First-principles data

reaction Ir(CO)(N$_2$)(g) → Ir(CO)(g) + N$_2$(g) by B2GP-PLYP-D3(BJ)//ωB97X-D3(BJ) (remark: not checked against measurements) => bond dissociation energy at 0 K 1.18 eV
gas-phase dissociation BMe3(NH3) → BMe2(NH3) + CH3 by B2GP-PLYP-D3(BJ)//ωB97X-D3(BJ) (remark: not checked against measurements) => bond dissociation energy at 0 K 4.05 eV
gas-phase dissociation tmeda → CH2NMe2 + CH2NMe2, parent molecule: tetramethylethylenediamine by CCSD(T)//ωB97X-D3(BJ) (remark: not checked against measurements) => bond dissociation energy at 0 K 3.07 eV
reaction Ni(O$_2$CH)$_2$(g) → Ni(O$_2$CH)(g) + O$_2$CH(g) by PBE0-D3(BJ)//ωB97X-D3(BJ) (remark: not checked against measurements; a ground state's spin is unsure) => bond dissociation energy at 0 K 4.09 eV
reaction Hf(OH)$_2$(g) → Hf(OH)(g) + OH(g) by B2GP-PLYP-D3(BJ)//ωB97X-D3(BJ) (remark: not checked against measurements) => bond dissociation energy at 0 K 5.68 eV
gas-phase dissociation PH2Ph → PHPh + H by B2GP-PLYP-D3(BJ)//ωB97X-D3(BJ) (remark: not checked against measurements) => bond dissociation energy at 0 K 3.23 eV
gas-phase dissociation SiH(OMe) → SiH + OCH3 by PBE0-D3(BJ)//ωB97X-D3(BJ) (remark: not checked against measurements) => bond dissociation energy at 0 K 4.41 eV
reaction Si(SiH$_3$)$_3$(g) → Si(SiH$_3$)$_2$(g) + SiH$_3$(g) by ωB97M-V//ωB97X-D3(BJ) (remark: not checked against measurements) => bond dissociation energy at 0 K 2.54 eV
splitting of a free AlOI molecule into neutral AlO and I fragments by r²SCAN-D4//ωB97X-D3(BJ) (remark: not checked against measurements) => bond dissociation energy at 0 K 2.95 eV
gas-phase dissociation GaCl2(OMe) → GaCl(OMe) + Cl by B2GP-PLYP-D3(BJ)//ωB97X-D3(BJ) (remark: not checked against measurements) => bond dissociation energy at 0 K 4.19 eV
splitting of a free RuO$_2$F$_2$ molecule into neutral RuOF$_2$ and O fragments by CCSD(T)//ωB97X-D3(BJ) (remark: not checked against measurements; some of this molecule's thresholds have a large triples correction) => bond dissociation energy at 0 K 3.69 eV
the gas-phase dissociation Y(SiH3)3 → Y(SiH3)2 + SiH3 by r²SCAN-D4//ωB97X-D3(BJ) (remark: not checked against measurements) => bond dissociation energy at 0 K 2.28 eV